With HSE06+D3(BJ), we obtain for a neutral S vacancy (site 5 of 5) in Hf2Zr2TaS10 (P-3m1) (45-atom cell) a density of states within about 0.4 eV of the Fermi energy of 0.308 states/eV per atom. Calculations on GdLuO3 (001) (Pnma, #62) (film 11.2 angstroms in thickness) with HISS yield a magnetic moment of 1.40 μ_B/atom. With r2SCAN, we obtain for Ag substituting for Pt (site 1 of 2) in YRh2Pt (C2/m) (1 in 9) a substitution energy E_sub of 1.75 eV. With PBEsol, we obtain for TiNb2Ga2 (100) (P4/mbm, #127) (film 13.6 angstroms in thickness) a work function φ of 3.99 eV. Calculations on a neutral Gd vacancy in Gd3Cu3Sb4 (I-43d) (40-atom cell, from the pure elements) with PBEsol yield a formation energy of 4.24 eV. Calculations on the point defect W_{Ta} in TaNbSi3C5 (P3m1, #156) (on 1 of 4 sublattice sites) with r2SCAN yield an a of 3.174 Å, a lattice constant c of 13.60 Å, a mean distance between the dopant and its 4 nearest neighbours of 2.012 Å and a relative variation of the volume per atom of -0.521 %. Calculations on the (10-10) surface of CoPt5 (P-62m) (4.1 Å film) with r2SCAN yield a magnetic moment of 0.84 μ_B/atom. With WC, we obtain for the (11-20) surface of ScInAl (P-6m2) (9.3 Å film) (remark: doubtful: it includes the strain energy of another functional's geometry) a γ_surf of 1.02 J m-2. Calculations on V2Pd (P4/nmm) with GAM yield a density of states within about 0.4 eV of the Fermi energy of 1.018 states/eV per atom. Calculations on Ba2Y2O5 (010) (C2/m, #12) (film 6.4 angstroms in thickness) with HSE06 yield a γ_surf of 0.83 J m-2. Calculations on the (11-20) surface of InGa3N2As2 (R3m) (9.1 Å film) with HSE06 yield a calculated electronic band gap of 0.50 eV. With r2SCAN+rVV10, we obtain for the neutral point defect O_{i} in Zr5TiN6 (P-3m1, #164) (36-atom host supercell) a density of states within about 0.4 eV of the Fermi energy of 0.307 states/eV per atom.